{"compound": "La4O4SSe", "space_group": "P2/m", "system": "(001) plane strained biaxially by +1.2%", "method": "DFT (LDA)", "computed smallest valence-to-conduction band gap at the same k-point [eV]": 2.577}